Computed values

r²SCAN predicts that Cr6 Pt1 (No. 12) has a cell volume per atom of 13.7 Å^3/atom.
r²SCAN gives Ni1 O4 Sr2 (No. 139) a ρ of 5.57 g/cm³, a ΔE vs. competing phases of 56 meV/atom, a cohesive energy per atom of 4.99 eV per atom and a density of states at the Fermi level of 0.63 per eV per atom.
r²SCAN predicts that Ir2MnSn (Pmmm) has a ρ of 15.02 g/cm³, a ΔE vs. competing phases of 101 meV/atom, a cohesive energy per atom of 5.45 eV per atom and a density of states at the Fermi level of 0.22 per eV per atom.
HSE06 predicts that Ni1 O2 Rb1 (No. 122) has a calculated bandgap energy of 3.20 eV.
r²SCAN predicts that Ga1 O4 Ta1 (No. 88) has a heat of formation of -2.66 eV per atom.
r²SCAN gives Ba1 Ca1 O5 Pd2 (No. 146) a heat of formation of -1.68 eV per atom.
r²SCAN predicts that a (103)-oriented Ir1 Pa1 Y1 surface (No. 62) has an E_surf of 1.36 J/m2.
r²SCAN predicts that Ba1 Mg2 Sn1 (No. 62) has a ρ of 4.12 g/cm³, a cohesive energy per atom of 2.50 eV per atom and a density of states at the Fermi level of 0.335 per eV per atom.